With r2SCAN meta-GGA, we obtain for Rb₃Pa₂H₂O₅ (#139) an interband imaginary permittivity ε″ at 0.5 eV of 0.00, an interband imaginary permittivity ε″ at 0.75 eV of 0.05, an interband imaginary permittivity ε″ at 1 eV of 0.09, an interband imaginary permittivity ε″ at 1.25 eV of 0.09, an interband imaginary permittivity ε″ at 1.5 eV of 0.05 and an interband imaginary permittivity ε″ at 2 eV of 0.02.